Mo₂Se₃S, free-standing 2D crystal / r2SCAN (remark: doubtful) / electron affinity (EA): 4.27 eV
WTe₂, free-standing 2D crystal / PBE / electron affinity (EA): 3.62 eV
WSeTe, sheet, -1.2% biaxial strain in its plane / PBE / electron affinity (EA): 3.41 eV
W2S3Se, sheet, +1% biaxial strain in its plane / MS2 (remark: doubtful) / electron affinity (EA): 4.28 eV
MnBi₂S₄, free-standing 2D crystal / PBEsol / electron affinity (EA): 4.69 eV
WMoS₂Te₂, free-standing 2D crystal, biaxial strain ε_∥ = +3% / PBEsol / electron affinity (EA): 4.13 eV
WMoTe4, sheet, +2.4% biaxial strain in its plane / PBE+rVV10L / electron affinity (EA): 3.94 eV
HfSSe, sheet, +1.5% biaxial strain in its plane / LDA (remark: doubtful) / electron affinity (EA): 5.17 eV
Ga₂SeS, free-standing 2D crystal / AM05 (remark: doubtful) / electron affinity (EA): 3.42 eV
AsP, free-standing 2D crystal / PBE / electron affinity (EA): 3.90 eV
PbSnO2, sheet / PBE / electron affinity (EA): 2.17 eV
Cd₃ZnCl₈, free-standing 2D crystal / r2SCAN / electron affinity (EA): 3.15 eV
Ge₂SSe, free-standing 2D crystal, biaxial strain ε_∥ = +2.4% / PBE / electron affinity (EA): 3.47 eV
SnO, free-standing 2D crystal / PBEsol / electron affinity (EA): 2.55 eV
BiCl₃, free-standing 2D crystal / LDA / electron affinity (EA): 4.60 eV
SnBiSbTe4, sheet / r2SCAN (remark: doubtful) / electron affinity (EA): 4.29 eV